Hf6NiIr5 (Immm) | r2SCAN meta-GGA | mean Hf Bader volume: 12.6 Å³ | mean Ni Bader volume: 16.5 Å³ | mean Ir Bader volume: 22.7 Å³
Hf2Ni2Sb (#127) | r2SCAN meta-GGA | mean Hf Bader volume: 14.1 Å³ | mean Ni Bader volume: 15.8 Å³ | mean Sb Bader volume: 24.0 Å³
Na2Ba6Si4O15 (#14) | r2SCAN meta-GGA | mean Na Bader volume: 7.8 Å³ | mean Ba Bader volume: 23.7 Å³ | mean Si Bader volume: 2.8 Å³ | mean O Bader volume: 16.2 Å³
Sr3Pt8Ga (#160) | r2SCAN meta-GGA | mean Sr Bader volume: 16.4 Å³ | mean Pt Bader volume: 20.8 Å³ | mean Ga Bader volume: 17.3 Å³
SrGaSbO (P63mc) | r2SCAN meta-GGA | mean Sr Bader volume: 19.6 Å³ | mean Ga Bader volume: 17.0 Å³ | mean Sb Bader volume: 39.6 Å³ | mean O Bader volume: 18.8 Å³
perovskite CuSeO3 (#62) | r2SCAN meta-GGA | mean Cu Bader volume: 10.0 Å³ | mean Se Bader volume: 12.6 Å³ | mean O Bader volume: 12.1 Å³
Sc4ZrNi2Bi (I4/mcm) | r2SCAN meta-GGA | mean Sc Bader volume: 14.2 Å³ | mean Zr Bader volume: 17.9 Å³ | mean Ni Bader volume: 24.4 Å³ | mean Bi Bader volume: 40.7 Å³
YZn9Al2 (#141) | r2SCAN meta-GGA | mean Y Bader volume: 17.1 Å³ | mean Zn Bader volume: 16.6 Å³ | mean Al Bader volume: 11.2 Å³
Rb2NaVF6 (R-3m) | r²SCAN+U | mean Rb Bader volume: 23.5 Å³ | mean Na Bader volume: 7.8 Å³ | mean V Bader volume: 7.6 Å³ | mean F Bader volume: 14.7 Å³
Ba(VO)2(PO4)2 (P21/c) | r²SCAN+U | mean Ba Bader volume: 24.7 Å³ | mean V Bader volume: 7.7 Å³ | mean P Bader volume: 2.8 Å³ | mean O Bader volume: 14.9 Å³
SrRh6Si3As (P-6m2) | r2SCAN meta-GGA | mean Sr Bader volume: 15.8 Å³ | mean Rh Bader volume: 16.7 Å³ | mean Si Bader volume: 12.2 Å³ | mean As Bader volume: 12.7 Å³
Zn2P2O7 (#2) | r2SCAN meta-GGA | mean Zn Bader volume: 9.6 Å³ | mean P Bader volume: 2.7 Å³ | mean O Bader volume: 13.9 Å³
CaNiF4 (#15) | r²SCAN+U | mean Ca Bader volume: 11.3 Å³ | mean Ni Bader volume: 9.5 Å³ | mean F Bader volume: 13.1 Å³
Au4GaAl (#14) | r2SCAN meta-GGA | mean Au Bader volume: 21.3 Å³ | mean Ga Bader volume: 13.0 Å³ | mean Al Bader volume: 7.0 Å³
La2YAs3 (P-3m1) | r²SCAN+rVV10 | mean La Bader volume: 22.6 Å³ | mean Y Bader volume: 16.2 Å³ | mean As Bader volume: 35.0 Å³
Bi2Sn2O7 (Cc) | r2SCAN meta-GGA | mean Bi Bader volume: 18.6 Å³ | mean Sn Bader volume: 10.0 Å³ | mean O Bader volume: 13.9 Å³
LaAu3Sb2 (#2) | r2SCAN meta-GGA | mean La Bader volume: 22.0 Å³ | mean Au Bader volume: 23.7 Å³ | mean Sb Bader volume: 24.6 Å³
Y4MgRh (F-43m) | r2SCAN meta-GGA | mean Y Bader volume: 23.4 Å³ | mean Mg Bader volume: 30.2 Å³ | mean Rh Bader volume: 36.9 Å³
SrAuZn2Ge (I4mm) | r2SCAN meta-GGA | mean Sr Bader volume: 18.7 Å³ | mean Au Bader volume: 27.7 Å³ | mean Zn Bader volume: 16.1 Å³ | mean Ge Bader volume: 23.8 Å³
B2SeS2 (#109) | r2SCAN meta-GGA | mean B Bader volume: 4.8 Å³ | mean Se Bader volume: 27.8 Å³ | mean S Bader volume: 21.0 Å³
Mg2CrB6 (#55) | r2SCAN meta-GGA | mean Mg Bader volume: 4.9 Å³ | mean Cr Bader volume: 9.7 Å³ | mean B Bader volume: 10.5 Å³
Na2CaUTe4 (#10) | r²SCAN+rVV10 | mean Na Bader volume: 10.2 Å³ | mean Ca Bader volume: 14.6 Å³ | mean U Bader volume: 23.0 Å³ | mean Te Bader volume: 49.3 Å³
Zn2TiO4 (P4322) | r2SCAN meta-GGA | mean Zn Bader volume: 9.6 Å³ | mean Ti Bader volume: 6.8 Å³ | mean O Bader volume: 12.3 Å³
Ag7Zn2GaSn2 (#65) | r2SCAN meta-GGA | mean Ag Bader volume: 18.6 Å³ | mean Zn Bader volume: 15.4 Å³ | mean Ga Bader volume: 16.0 Å³ | mean Sn Bader volume: 22.2 Å³